{"formula": "monoclinic NiPdCl₄", "sg": "P2₁/m", "xc": "r2SCAN+U+rVV10", "density [g/cm³]": 3.79}
{"formula": "orthorhombic CsZnAuS₂", "sg": "Cmme", "xc": "r2SCAN+rVV10", "density [g/cm³]": 5.96, "cohesive energy [eV/atom]": 3.43}
{"formula": "tetragonal BaCd₂As₂", "sg": "I4/mmm", "xc": "DFT (r2SCAN)", "density [g/cm³]": 6.39, "cohesive energy [eV/atom]": 2.73}
{"formula": "Lu2Se3", "sg": "C2/m", "xc": "r2SCAN+rVV10", "density [g/cm³]": 7.65, "cohesive energy [eV/atom]": 5.48}
{"formula": "triclinic Tl₂SiS₃", "sg": "P1̄", "xc": "DFT (PBE)", "density [g/cm³]": 5.05, "energy above competing phases [meV/atom]": -27, "cohesive energy [eV/atom]": 3.56, "experiment": "density 5.57 g/cm³ (triclinic, calculated from lattice parameters, X-ray)"}
{"formula": "tetragonal Pu₃Ru₂Hg", "sg": "P4/mmm", "xc": "DFT (PBE)", "density [g/cm³]": 14.58, "energy above competing phases [meV/atom]": 2, "cohesive energy [eV/atom]": 4.12, "states at Fermi level [per eV per atom]": 2.61}
{"formula": "cubic MgSeO₃", "sg": "P2₁3", "xc": "DFT (PBE)", "density [g/cm³]": 4.03, "energy above competing phases [meV/atom]": 48, "cohesive energy [eV/atom]": 4.25}
{"formula": "cubic Ag₂Se", "sg": "Im3̄m", "xc": "DFT (PBE)", "density [g/cm³]": 2.15, "energy above competing phases [meV/atom]": 135, "cohesive energy [eV/atom]": 2.52, "experiment": "Ag2Se (P212121): density 8 g/cm³, cohesive energy 2.91 eV per atom (heats of formation)"}
{"formula": "monoclinic TlAuS₂", "sg": "C2/m", "xc": "DFT (r2SCAN)", "density [g/cm³]": 6.97, "energy above competing phases [meV/atom]": 50, "cohesive energy [eV/atom]": 3.07}
{"formula": "tetragonal CoAlSi", "sg": "I4/mmm", "xc": "DFT (r2SCAN)", "density [g/cm³]": 4.62, "energy above competing phases [meV/atom]": 114, "cohesive energy [eV/atom]": 4.65, "states at Fermi level [per eV per atom]": 0.42}
{"formula": "hexagonal MnNiGe", "sg": "P6̄2m", "xc": "DFT (r2SCAN)", "density [g/cm³]": 7.79, "cohesive energy [eV/atom]": 4.25, "states at Fermi level [per eV per atom]": 0.472}
{"formula": "tetragonal Ca₄SbPO", "sg": "P4/nmm", "xc": "r2SCAN+rVV10", "density [g/cm³]": 3.21, "energy above competing phases [meV/atom]": 71, "cohesive energy [eV/atom]": 4.41}
{"formula": "rhombohedral CaZrO₃", "sg": "R3̄", "xc": "DFT (r2SCAN)", "density [g/cm³]": 4.36, "energy above competing phases [meV/atom]": 17, "cohesive energy [eV/atom]": 6.84, "experiment": "CaZrO3 (perovskite type, Pnma): density 4.621 g/cm³ (X-ray cell volume)"}
{"formula": "Cs5Co2O7", "sg": "Cmce", "xc": "r2SCAN+U", "density [g/cm³]": 4.48, "energy above competing phases [meV/atom]": 68}
{"formula": "tetragonal BaZnBr₄", "sg": "P4̄2₁c", "xc": "DFT (r2SCAN)", "density [g/cm³]": 4.23, "energy above competing phases [meV/atom]": 14, "cohesive energy [eV/atom]": 3.26}
{"formula": "matlockite-type BaBrF", "sg": "P4/nmm", "xc": "r2SCAN+rVV10", "density [g/cm³]": 5.24, "energy above competing phases [meV/atom]": -70, "cohesive energy [eV/atom]": 5.01, "experiment": "density 4.96 g/cm³ (291 K)"}
{"formula": "CeRu2P2", "sg": "I4/mmm", "xc": "DFT (r2SCAN)", "density [g/cm³]": 8.31, "energy above competing phases [meV/atom]": -22, "cohesive energy [eV/atom]": 5.78, "states at Fermi level [per eV per atom]": 0.61}
{"formula": "rhombohedral Tl₄Ba₃O₅", "sg": "R3̄m", "xc": "r2SCAN+rVV10", "density [g/cm³]": 8.33, "cohesive energy [eV/atom]": 4.29}
{"formula": "rhombohedral Ce₂FeCo₃", "sg": "R3̄m", "case": "spin polarisation off", "xc": "DFT (PBE)", "density [g/cm³]": 9.60, "cohesive energy [eV/atom]": 4.95, "states at Fermi level [per eV per atom]": 2.36}
{"formula": "Ba4O3F2", "sg": "C2/m", "xc": "DFT (r2SCAN)", "density [g/cm³]": 5.00, "energy above competing phases [meV/atom]": 60, "cohesive energy [eV/atom]": 5.22}
{"formula": "monoclinic FeTiO(PO₄)", "sg": "C2/c", "xc": "r2SCAN+U", "density [g/cm³]": 3.85, "energy above competing phases [meV/atom]": 20}
{"formula": "eskolaite (Cr₂O₃)", "xc": "r2SCAN+U+rVV10", "density [g/cm³]": 5.24, "energy above competing phases [meV/atom]": -178, "experiment": "density 5.2 g/cm³ (hexagonal)"}
{"formula": "BaSe2", "sg": "C2/c", "xc": "DFT (r2SCAN)", "density [g/cm³]": 4.84, "energy above competing phases [meV/atom]": -5, "cohesive energy [eV/atom]": 3.99, "experiment": "density 4.94 g/cm³ (ThC2 type, X-ray diffraction)"}
{"formula": "monoclinic EuAu₆Si₃", "sg": "C2/m", "xc": "DFT (r2SCAN)", "density [g/cm³]": 11.92, "energy above competing phases [meV/atom]": 18, "cohesive energy [eV/atom]": 3.97, "states at Fermi level [per eV per atom]": 0.34}